Relaxed structures from a DFT study of these cases:
- Au on Si's site with added H near the interface of SiO2 on Si(001)
- Au on Si's site near the interface of SiO2 on Si(001)

They can include metastable forms and reference structures, such as a clean host or a free molecule. Learned potentials proposed many of the starting structures, and made any amorphous part.

A periodic cell (AuH6O86Si165, charge +1), relaxed in r2SCAN:
258
Lattice="12.1738 0 0 0 12.1738 0 -0.3008 0.1299 29.8115" pbc="T T T"
O 5.955 6.043 0.099
Si 9.331 11.229 0.112
O 3.788 1.377 0.204
Si 2.447 8.935 0.384
Si 2.236 0.915 0.519
O 10.388 10.061 0.464
Si 4.467 5.529 0.631
Si 11.712 7.663 0.62
Si 7.086 10.544 0.617
Si 5.268 1.909 0.681
Si 11.879 3.896 0.714
Si 7.44 6.594 0.669
Si 9.532 3.261 0.882
O 9.849 0.264 1.042
Si 2.293 10.97 1.657
Si 3.492 7.32 1.809
Si 6.086 0.061 1.907
Si 1.088 2.424 1.933
Si 7.17 8.566 1.923
Si 10.881 9.415 1.91
Si 8.385 4.938 2.035
Si 12.074 5.852 1.974
Si 4.795 3.714 2.068
Si 9.63 1.38 2.221
Si 0.488 10.407 3.142
Si 4.138 11.549 3.12
Si 1.737 6.628 3.245
Si 5.288 7.99 3.23
Si 2.887 3.122 3.308
Si 9.007 9.074 3.311
Si 7.763 0.678 3.429
Si 11.558 1.777 3.437
Si 6.607 4.265 3.412
Si 10.218 5.542 3.377
Si 1.09 8.538 4.526
Si 3.513 1.195 4.552
Si 5.95 6.162 4.639
Si 4.697 9.791 4.601
Si 8.402 10.94 4.645
Si 10.847 3.666 4.684
Si 2.331 4.904 4.71
Si 9.615 7.331 4.749
Si 12.104 12.1 4.702
Si 7.153 2.46 4.796
Si 1.755 0.579 6.014
Si 5.269 1.823 6.036
Si 0.49 4.293 6.037
Si 4.155 5.519 6.041
Si 7.758 6.732 6.045
Si 11.489 7.961 6.002
Si 2.884 9.147 5.964
Si 6.532 10.366 5.968
Si 10.23 11.541 6.002
Si 9.025 3.059 6.058
Si 1.129 2.433 7.344
Si 9.627 1.196 7.351
Si 4.707 3.67 7.401
Si 8.386 4.891 7.387
Si 12.066 6.125 7.376
Si 3.514 7.347 7.374
Si 7.131 8.572 7.365
Si 10.856 9.759 7.389
Si 2.313 10.935 7.401
Si 5.931 12.164 7.373
Si 7.777 0.624 8.693
Si 11.471 1.797 8.664
Si 6.557 4.27 8.736
Si 10.226 5.514 8.714
Si 8.97 9.204 8.678
Si 2.882 3.084 8.787
Si 1.706 6.712 8.754
Si 5.332 7.948 8.751
Si 0.486 10.349 8.789
Si 4.123 11.55 8.776
Si 10.876 3.619 9.993
Si 9.533 7.369 9.992
Si -0.096 0.044 10.106
Si 3.534 1.239 10.111
Si 7.188 2.438 10.062
Si 5.917 6.093 10.091
Si 1.052 8.481 10.148
Si 8.401 11.015 10.083
Si 2.275 4.916 10.178
Si 4.731 9.731 10.163
Si 9.052 3.065 11.349
Si 5.387 1.845 11.443
Si 7.764 6.728 11.401
Si 11.299 7.893 11.42
Si 10.23 11.66 11.445
Si 1.714 0.659 11.495
Si 0.404 4.268 11.495
Si 4.145 5.488 11.528
Si 2.88 9.071 11.519
Si 6.59 10.398 11.467
Si 11.137 5.824 12.591
Si 8.693 4.968 12.658
Si 10.794 9.783 12.729
Si 6.014 0.066 12.834
Si 9.71 1.36 12.819
Si 4.938 3.677 12.845
Si 7.202 8.554 12.782
Si 2.315 10.95 12.8
Si 1.216 2.515 12.897
Si 3.516 7.254 12.953
Si 9.008 9.225 14.131
Si 0.433 10.364 14.087
Si 4.151 11.562 14.133
Si 7.869 0.777 14.16
Si 11.532 2.008 14.243
Si 6.817 4.303 14.214
Si 5.388 7.987 14.169
Si 3.139 3.041 14.269
Au 1.615 6.714 14.411
Si 11.429 6.048 14.844
Si 6.108 6.192 15.446
Si 8.399 11.092 15.441
Si -0.124 12.206 15.449
Si 3.64 1.12 15.641
Si 9.825 7.578 15.586
Si 4.784 9.796 15.554
Si 7.278 2.458 15.739
Si 2.635 4.852 15.669
Si 0.885 8.654 15.683
Si 11.134 3.828 15.767
Si 8.023 6.638 16.669
Si 1.79 0.143 16.81
Si 2.828 9.357 16.825
Si 6.464 10.961 16.78
Si 10.243 11.58 16.808
Si 9.02 3.643 16.911
Si 5.608 1.105 16.995
Si 4.461 5.6 17
Si 0.841 4.365 17.117
Si 11.168 8.713 17.13
O 8.384 5.13 17.176
O 2.305 10.836 17.312
O 10.686 10.198 17.59
H 4.946 4.37 17.702
O 0.53 5.85 17.726
H 9.921 0.445 17.82
O 7.846 7.672 17.912
O 3.077 8.404 18.14
O 1.272 0.852 18.18
O 6.924 10.21 18.177
O 9.362 3.172 18.439
O 1.226 3.457 18.412
O 11.382 7.93 18.537
Si 4.186 7.312 18.654
Si 7.041 8.725 18.828
Si 11.818 6.432 18.949
O 5.539 8.155 18.969
Si 1.663 2.086 19.143
O 10.502 5.518 19.102
Si 4.71 1.316 19.229
O 3.272 2.094 19.319
Si 9.776 4.182 19.653
O 4.483 11.967 19.804
O 3.775 6.652 20.083
O 5.703 2.132 20.207
O 0.57 6.476 20.248
O 7.857 8.83 20.209
O 0.848 1.913 20.528
O 10.85 3.4 20.535
O 8.475 4.646 20.459
H 2.223 11.044 20.509
O 6.109 5.697 20.798
Si 3.553 11.379 21.025
O 8.059 1.469 21.081
O 8.755 11.133 21.14
O 10.636 0.849 21.17
Si 11.589 2.166 21.242
Si 4.724 6.329 21.372
Si 6.619 2.032 21.539
Si 7.321 4.931 21.536
Si 8.137 9.697 21.549
H 2.121 8.638 21.607
Si 9.148 0.427 21.667
O 4.18 10.036 21.676
Si 0.614 6.956 21.784
O 6.798 3.52 22.143
O 11.39 7.719 22.067
O 1.909 7.86 22.126
O 3.426 0.336 22.171
O 5.111 7.671 22.178
O 4.019 5.218 22.308
O 6.718 9.837 22.301
O 9.192 9.004 22.536
Si 5.249 9.224 22.58
O 5.917 1.081 22.659
O 0.72 5.626 22.688
O 11.805 2.614 22.779
O 7.825 5.856 22.767
Si 4.38 1.129 23.206
O 3.919 2.669 23.154
O 9.991 4.539 23.229
Si 10.418 8.243 23.238
O 9.026 0.516 23.278
Si 3.885 4.216 23.572
Si 11.01 3.477 23.898
Si 8.991 5.641 23.87
O 9.805 7.014 24.106
Si 1.071 5.262 24.217
O 11.285 9.171 24.248
O 4.988 9.404 24.175
O 2.462 4.472 24.281
O 11.285 0.199 24.468
Si 9.84 0.905 24.608
O 4.25 0.438 24.672
O 5.045 4.493 24.675
O 10.091 2.491 24.783
O -0.083 4.277 24.798
O 1.695 11.973 24.955
O 1.138 6.631 25.053
O 4.8 7.032 25.121
O 8.398 5.115 25.27
Si 5.433 8.484 25.44
O 7.061 8.471 25.593
Si 0.219 12.139 25.607
Si 3.087 12.265 25.748
O 9.041 0.411 25.898
Si 4.939 5.602 25.851
Si 11.175 9.375 25.861
O 9.581 9.413 26.123
O -0.242 10.745 26.33
O 0.308 1.314 26.542
Si 1.115 7.365 26.488
O 2.254 8.515 26.489
O 11.86 8.123 26.648
Si 8.059 9.242 26.621
O 2.904 1.386 26.717
Si 7.741 5.055 26.737
O 6.273 5.728 26.746
O 3.315 10.997 26.721
O 3.666 5.242 26.761
O 7.431 10.723 26.823
O 4.815 8.957 26.865
O 7.446 3.53 27.168
Si 3.321 9.468 27.24
Si 8.245 12.073 27.182
Si 1.548 1.923 27.434
O 1.735 3.542 27.596
O 1.384 6.208 27.612
O 7.227 1.013 27.743
Si 2.467 4.994 27.804
O 8.717 5.843 27.769
O 8.139 8.442 28.023
Si 7.255 2.495 28.384
O 9.291 11.729 28.367
Si 8.718 7.127 28.788
O 3.01 9.367 28.831
O 1.25 1.207 28.863
H -0.193 4.269 29.119
O 5.863 2.603 29.227
H 5.999 10.46 29.185
O 8.528 2.761 29.342
O 3.148 5.117 29.272
O 10.248 7.403 29.315
O 0.649 8.443 29.803

A periodic cell (AuH6O86Si165, net moment 1 μB), relaxed in r2SCAN:
258
Lattice="12.1738 0 0 0 12.1738 0 -0.3008 0.1299 29.8115" pbc="T T T"
O 0.958 8.349 0.006
O 5.967 6.103 0.092
Si 9.364 11.27 0.132
O 3.804 1.421 0.211
Si 2.453 8.97 0.406
Si 2.257 0.946 0.543
O 10.42 10.106 0.492
Si 4.479 5.579 0.627
Si 11.722 7.696 0.638
Si 7.116 10.599 0.637
Si 5.285 1.954 0.691
Si 11.907 3.94 0.726
Si 7.457 6.65 0.656
Si 9.559 3.312 0.889
O 9.892 0.326 1.03
Si 2.321 11.009 1.683
Si 3.517 7.367 1.822
Si 6.111 0.117 1.923
Si 1.115 2.469 1.944
Si 7.204 8.619 1.929
Si 10.91 9.453 1.936
Si 8.416 5.004 2.024
Si 12.104 5.893 1.989
Si 4.823 3.771 2.064
Si 9.664 1.429 2.222
Si 4.17 11.601 3.146
Si 5.324 8.048 3.236
Si 0.513 10.455 3.17
Si 2.917 3.183 3.309
Si 1.765 6.679 3.263
Si 9.035 9.131 3.336
Si 7.8 0.733 3.432
Si 6.645 4.331 3.401
Si 10.245 5.594 3.385
Si 11.58 1.83 3.452
Si 1.127 8.591 4.548
Si 3.543 1.268 4.559
Si 5.996 6.224 4.638
Si 4.75 9.847 4.625
Si 10.874 3.725 4.699
Si 2.367 4.958 4.723
Si 8.438 11.007 4.669
Si 12.122 12.158 4.725
Si 7.206 2.534 4.781
Si 9.654 7.384 4.762
Si 1.776 0.665 6.018
Si 5.331 1.899 6.011
Si 0.522 4.356 6.048
Si 4.205 5.582 6.036
Si 11.522 8.021 6.022
Si 2.93 9.207 5.977
Si 6.587 10.422 6.008
Si 10.253 11.613 6.05
Si 9.059 3.124 6.084
Si 7.802 6.782 6.06
Si 5.989 0.091 7.363
Si 9.661 1.287 7.41
Si 1.145 2.511 7.376
Si 4.78 3.738 7.383
Si 8.424 4.954 7.424
Si -0.072 6.185 7.393
Si 3.567 7.403 7.38
Si 7.201 8.611 7.4
Si 10.877 9.814 7.415
Si 2.358 11.026 7.379
Si 7.806 0.707 8.746
Si 2.961 3.153 8.743
Si 4.176 11.663 8.728
Si 11.494 1.916 8.75
Si 6.593 4.332 8.777
Si 10.273 5.57 8.752
Si 1.75 6.78 8.752
Si 5.39 7.991 8.765
Si 9.034 9.21 8.761
Si 0.528 10.461 8.755
Si -0.066 0.121 10.128
Si 3.575 1.331 10.093
Si 7.216 2.524 10.145
Si 10.897 3.747 10.124
Si 2.358 4.96 10.132
Si 9.62 7.363 10.109
Si 1.121 8.613 10.079
Si 4.814 9.856 10.066
Si 8.439 11.064 10.098
Si 5.973 6.154 10.159
Si 11.462 7.98 11.426
Si 2.974 9.261 11.368
Si 1.756 0.781 11.479
Si 5.37 1.933 11.497
Si 9.064 3.151 11.483
Si 0.565 4.334 11.516
Si 7.825 6.728 11.512
Si 6.614 10.459 11.454
Si 10.258 11.7 11.461
Si 4.133 5.564 11.563
Si 10.825 9.817 12.734
Si 2.388 11.077 12.705
Si 6.026 0.11 12.833
Si -0.062 6.196 12.79
Si 3.567 7.534 12.794
Si 7.208 8.608 12.774
Si 9.698 1.36 12.859
Si 4.728 3.708 12.936
Si 8.442 4.908 12.925
Si 1.183 2.548 12.966
Si 0.546 10.406 13.961
Si 8.998 9.259 14.118
Si 4.184 11.596 14.123
Si 7.857 0.783 14.192
Si 10.37 5.539 14.197
Au 1.926 6.491 14.203
Si 5.411 8.022 14.174
Si 11.501 1.938 14.296
Si 6.564 4.266 14.281
Si 2.99 3.065 14.451
Si 1.469 8.616 15.164
Si 9.629 7.412 15.393
Si -0.055 12.127 15.44
Si 5.923 6.17 15.506
Si 4.946 9.874 15.53
Si 8.454 11.113 15.485
Si 3.623 1.093 15.652
Si 7.143 2.438 15.744
Si 10.949 3.791 15.718
Si 2.422 4.875 15.913
O 0.379 8.117 16.265
Si 7.89 6.596 16.649
Si 3.042 9.362 16.736
Si 6.539 11.003 16.825
Si 10.38 11.338 16.791
Si 1.827 12.236 16.809
Si 8.871 3.582 16.893
Si 5.561 1.09 17.032
Si 11.095 8.293 16.957
Si 4.367 5.486 17.114
O 8.285 5.094 17.168
Si 0.559 4.448 17.252
O 10.771 9.833 17.339
O 2.31 10.728 17.254
H 5.027 4.355 17.839
O 7.832 7.662 17.887
O 3.128 8.35 18.03
H 10.172 12.221 17.967
O 1.326 0.71 18.216
O 6.909 10.194 18.218
O 9.129 3.016 18.412
O 0.902 3.293 18.391
O 11.268 7.507 18.352
Si 4.191 7.266 18.646
Si 11.742 6.014 18.77
Si 7.032 8.694 18.828
O 5.539 8.106 18.992
Si 1.561 2.023 19.121
O 10.339 5.283 19.088
Si 4.598 1.355 19.23
O 3.177 2.186 19.292
Si 9.603 3.972 19.641
O 4.324 12.013 19.794
O 0.464 6.153 20.11
O 3.717 6.72 20.129
O 5.625 2.118 20.227
O 7.84 8.786 20.217
O 0.779 1.79 20.525
O 10.683 3.18 20.502
O 8.342 4.49 20.48
H 2.165 10.935 20.583
O 6.053 5.693 20.814
H 2.421 7.835 21.003
Si 3.484 11.355 21.045
O 8.017 1.485 21.138
Si 11.527 2.045 21.242
O 8.607 11.132 21.157
O 10.588 0.716 21.265
Si 4.68 6.324 21.397
Si 6.545 2.01 21.553
Si 7.233 4.875 21.559
Si 0.549 6.833 21.576
O 1.707 7.956 21.64
Si 8.122 9.646 21.556
Si 9.065 0.39 21.718
O 4.277 10.086 21.661
O 11.339 7.555 21.992
O 3.345 0.308 22.204
O 6.663 3.493 22.192
O 5.014 7.654 22.237
O 3.965 5.195 22.303
O 6.754 9.686 22.4
O 9.274 9.02 22.471
O 5.858 1.023 22.65
O 0.803 5.609 22.61
Si 5.231 9.209 22.613
O 11.783 2.601 22.741
O 7.772 5.814 22.765
Si 4.329 1.095 23.211
O 3.892 2.645 23.172
O 9.97 4.543 23.169
Si 10.445 8.182 23.169
O 8.953 0.477 23.333
Si 3.864 4.195 23.575
Si 10.994 3.486 23.841
Si 8.968 5.626 23.84
O 9.762 7.01 24.065
Si 1.076 5.274 24.157
O 11.338 9.092 24.179
O 4.937 9.41 24.203
O 2.45 4.458 24.299
O 11.268 0.226 24.462
Si 9.819 0.924 24.614
O 4.237 0.42 24.686
O 10.069 2.514 24.738
O -0.105 4.31 24.726
O 5.039 4.499 24.656
O 1.681 11.993 24.944
O 1.146 6.646 24.995
O 4.787 7.036 25.147
O 8.418 5.101 25.259
Si 5.413 8.493 25.458
O 7.041 8.491 25.591
Si 0.205 12.141 25.594
Si 4.944 5.593 25.848
Si 11.183 9.344 25.783
Si 3.066 12.26 25.753
O 9.069 0.474 25.946
O 9.584 9.412 26.016
O -0.246 10.717 26.264
Si 1.112 7.351 26.447
O 2.25 8.502 26.492
O 0.299 1.293 26.566
O 11.852 8.103 26.604
Si 8.079 9.261 26.579
O 2.895 1.379 26.725
Si 7.763 5.058 26.728
O 6.289 5.718 26.725
O 3.279 10.989 26.721
O 3.685 5.209 26.766
O 7.467 10.747 26.802
O 4.804 8.967 26.887
O 7.475 3.532 27.167
Si 3.303 9.466 27.249
Si 8.268 12.093 27.205
Si 1.544 1.913 27.452
O 1.742 3.533 27.617
O 1.379 6.184 27.559
O 7.248 1.021 27.788
Si 2.473 4.99 27.801
O 8.729 5.864 27.759
O 8.199 8.472 27.982
Si 7.277 2.517 28.401
O 9.318 11.73 28.378
Si 8.739 7.157 28.773
O 3.001 9.385 28.839
O 1.259 1.206 28.885
H -0.164 4.32 29.131
O 5.88 2.641 29.23
H 6.041 10.515 29.196
O 3.147 5.171 29.269
O 10.262 7.429 29.327
O 8.548 2.806 29.353

A periodic cell (AuH6O86Si165, charge -1), relaxed in r2SCAN:
258
Lattice="12.1738 0 0 0 12.1738 0 -0.3008 0.1299 29.8115" pbc="T T T"
O 5.969 6.078 0.09
Si 9.349 11.245 0.12
O 3.807 1.393 0.197
Si 2.458 8.953 0.399
Si 2.258 0.923 0.531
O 10.403 10.079 0.479
Si 4.483 5.556 0.63
Si 11.727 7.678 0.631
Si 7.103 10.568 0.625
Si 5.287 1.926 0.68
Si 11.899 3.914 0.721
Si 7.457 6.622 0.663
Si 9.553 3.285 0.887
O 9.872 0.299 1.018
Si 2.309 10.986 1.674
Si 3.509 7.341 1.817
Si 6.101 0.085 1.914
Si 1.108 2.437 1.933
Si 7.192 8.591 1.927
Si 10.898 9.428 1.926
Si 8.404 4.968 2.027
Si 12.093 5.87 1.98
Si 4.816 3.739 2.057
Si 9.651 1.399 2.216
Si 4.156 11.57 3.136
Si 5.311 8.014 3.235
Si 0.498 10.425 3.16
Si 2.907 3.15 3.301
Si 1.752 6.649 3.256
Si 9.024 9.1 3.331
Si 7.788 0.698 3.426
Si 11.573 1.791 3.438
Si 6.631 4.289 3.404
Si 10.234 5.563 3.382
Si 1.104 8.558 4.54
Si 3.524 1.23 4.55
Si 5.972 6.181 4.636
Si 4.725 9.813 4.618
Si 10.863 3.683 4.683
Si 2.345 4.923 4.715
Si 8.417 10.972 4.666
Si 12.101 12.119 4.717
Si 7.184 2.486 4.784
Si 9.63 7.35 4.759
Si 1.756 0.623 6.005
Si 5.304 1.843 6.014
Si 0.499 4.317 6.043
Si 4.178 5.536 6.034
Si 11.498 7.987 6.019
Si 2.905 9.169 5.971
Si 6.559 10.386 6
Si 10.232 11.574 6.046
Si 9.051 3.074 6.066
Si 7.775 6.741 6.055
Si 5.945 0.033 7.382
Si 9.637 1.242 7.41
Si 1.112 2.461 7.362
Si 4.745 3.682 7.376
Si 8.415 4.901 7.396
Si 12.071 6.147 7.387
Si 3.534 7.36 7.372
Si 7.156 8.573 7.387
Si 10.848 9.777 7.417
Si 2.33 10.987 7.373
Si 7.774 0.658 8.741
Si 2.922 3.079 8.735
Si 6.586 4.268 8.73
Si 10.238 5.539 8.748
Si 1.72 6.735 8.745
Si 8.985 9.165 8.741
Si 11.465 1.881 8.751
Si 5.351 7.949 8.763
Si 0.502 10.434 8.752
Si 4.131 11.585 8.76
Si -0.103 0.087 10.138
Si 3.518 1.259 10.113
Si 7.179 2.478 10.132
Si 10.881 3.723 10.118
Si 2.334 4.894 10.102
Si 5.977 6.084 10.088
Si 9.563 7.336 10.103
Si 1.082 8.579 10.064
Si 4.722 9.763 10.126
Si 8.377 11.001 10.087
Si 11.4 7.99 11.387
Si 10.199 11.638 11.433
Si 1.709 0.706 11.535
Si 5.333 1.867 11.488
Si 9.03 3.13 11.454
Si 0.536 4.346 11.511
Si 4.178 5.46 11.456
Si 7.762 6.696 11.503
Si 2.887 9.099 11.463
Si 6.552 10.398 11.461
Si -0.006 6.277 12.746
Si 9.616 1.302 12.787
Si 3.448 7.212 12.782
Si 7.088 8.548 12.798
Si 10.77 9.794 12.754
Si 2.265 10.951 12.778
Si 5.944 12.22 12.838
Si 4.726 3.663 12.901
Si 8.434 4.892 12.909
Si 1.149 2.553 12.973
Si 10.383 5.611 14.137
Si 8.925 9.196 14.102
Si 0.419 10.348 14.114
Si 4.082 11.543 14.132
Si 7.788 0.756 14.159
Si 11.405 1.881 14.197
Si 5.233 7.948 14.16
Si 6.548 4.245 14.27
Au 1.72 6.681 14.367
Si 2.986 3.129 14.452
Si 9.712 7.444 15.438
Si 8.333 11.061 15.418
Si 10.746 3.715 15.524
Si 5.986 6.192 15.476
Si 11.983 12.149 15.472
Si 3.533 1.104 15.612
Si 0.935 8.594 15.587
Si 4.668 9.767 15.567
Si 7.07 2.394 15.744
Si 2.644 5.049 15.884
O 11.947 3.806 16.64
Si 7.932 6.625 16.639
Si 6.394 10.91 16.732
Si 1.72 0.173 16.818
Si 10.196 11.385 16.802
Si 8.781 3.583 16.857
Si 11.23 8.509 16.904
Si 2.709 9.412 16.878
Si 5.487 1.01 16.965
O 8.234 5.103 17.174
Si 4.503 5.599 17.17
Si 0.955 4.615 17.438
O 10.578 9.912 17.448
O 2.263 10.907 17.423
H 9.913 0.143 17.925
O 7.761 7.643 17.904
H 5.119 4.495 17.97
O 1.227 1.032 18.114
O 6.912 10.21 18.145
O 11.546 7.649 18.249
O 3.027 8.443 18.192
O 9.227 3.1 18.365
O 1.446 3.622 18.655
Si 11.925 6.158 18.748
Si 4.169 7.385 18.694
Si 7.02 8.74 18.815
O 10.495 5.397 18.95
O 5.506 8.238 19.062
Si 4.737 1.219 19.227
Si 1.712 2.132 19.187
O 3.301 1.965 19.424
Si 9.739 4.104 19.54
O 4.566 11.884 19.856
O 5.77 2.059 20.159
O 0.517 6.321 20.162
O 3.75 6.767 20.172
O 7.868 8.85 20.186
O 10.799 3.295 20.428
O 8.495 4.637 20.417
O 0.861 1.873 20.547
H 2.249 11.038 20.514
O 6.125 5.73 20.751
Si 3.578 11.333 21.042
O 8.12 1.511 21.123
O 8.724 11.153 21.143
O 10.669 0.795 21.214
Si 11.588 2.139 21.203
H 2.451 7.975 21.165
Si 4.762 6.344 21.382
Si 6.645 2.032 21.511
Si 7.335 4.935 21.474
Si 8.14 9.699 21.529
Si 0.571 6.928 21.644
Si 9.166 0.421 21.689
O 4.198 9.995 21.709
O 1.738 8.031 21.811
O 11.34 7.627 22.027
O 6.771 3.539 22.083
O 3.469 0.295 22.197
O 4.063 5.202 22.289
O 5.146 7.641 22.261
O 6.741 9.811 22.324
O 9.218 9.022 22.506
O 0.785 5.657 22.631
Si 5.271 9.211 22.611
O 5.954 1.097 22.656
O 11.796 2.66 22.723
O 7.82 5.852 22.725
Si 4.417 1.119 23.202
O 3.94 2.656 23.156
O 9.988 4.566 23.205
Si 10.42 8.221 23.196
O 9.043 0.493 23.305
Si 3.913 4.208 23.553
Si 8.973 5.653 23.841
Si 11.023 3.511 23.854
O 9.768 7.033 24.097
Si 1.106 5.291 24.158
O 11.313 9.139 24.199
O 5.014 9.412 24.209
O 2.486 4.48 24.25
O 11.333 0.233 24.447
Si 9.883 0.926 24.603
O 4.301 0.45 24.685
O -0.064 4.32 24.74
O 5.066 4.497 24.665
O 10.122 2.516 24.754
O 1.74 11.987 24.945
O 1.192 6.651 25.013
O 4.807 7.038 25.144
O 8.38 5.122 25.243
Si 5.453 8.485 25.464
O 7.082 8.465 25.61
Si 0.26 12.143 25.584
Si 3.128 12.272 25.747
Si 4.95 5.596 25.849
Si 11.205 9.364 25.807
O 9.12 0.446 25.921
O 9.613 9.416 26.081
O -0.208 10.733 26.273
O 0.343 1.302 26.543
Si 1.145 7.364 26.457
O 2.283 8.516 26.494
O 11.887 8.118 26.607
Si 8.097 9.257 26.605
O 2.937 1.386 26.725
Si 7.755 5.071 26.725
O 3.678 5.216 26.749
O 3.343 10.997 26.716
O 6.278 5.724 26.751
O 7.478 10.747 26.782
O 4.839 8.958 26.893
O 7.477 3.543 27.164
Si 8.291 12.089 27.177
Si 3.342 9.474 27.252
Si 1.577 1.913 27.444
O 1.754 3.534 27.608
O 1.396 6.198 27.575
O 7.27 1.028 27.734
O 8.732 5.879 27.741
Si 2.481 4.992 27.799
O 8.188 8.481 28.018
Si 7.284 2.509 28.384
O 9.317 11.719 28.368
Si 8.739 7.151 28.782
O 3.018 9.388 28.838
O 1.274 1.194 28.866
H -0.178 4.291 29.123
O 5.886 2.606 29.215
H 6.028 10.485 29.183
O 8.553 2.786 29.339
O 3.163 5.15 29.262
O 10.269 7.416 29.314
O 0.662 8.461 29.805
